Q: What does DFT (PBE) give for the (110) surface plane of tetragonal LiBO2 (6.0 Å film)?
A: The mean distance to the nearest neighbour is 1.536 Å, the distance between the film's outermost nuclei is 5.024 Å and the shortest distance between two atoms is 1.326 Å.

Q: What does DFT (PBEsol) give for rhombohedral Zn3CdS3Se in R3m?
A: The elastic constant C13 is 44.25 GPa, the elastic constant C33 is 119.7 GPa, the elastic constant C44 is 23.48 GPa and the Poisson's ratio (Hill average) is 0.330.